beta-Si3N4 (P63/m), Si on N's site next to a vacancy of N, charge -1, spin 1/2, on the N site with 3 Si at a mean 1.74 Å and the N site with 3 Si at a mean 1.74 Å, about C1 symmetry, nucleus: N with 3 Si at 1.71 to 1.77 Å, 4.65 Å from the atom with the most spin / r2SCAN on HSE06 geometries (remark: this charge is never the stable one; in a test radical the isotropic part was over 25% off the all-electron value) / isotropic ¹⁴N hyperfine coupling a: 11.4 MHz / axial ¹⁴N hyperfine coupling b (A∥ = a + 2b): 2.19 MHz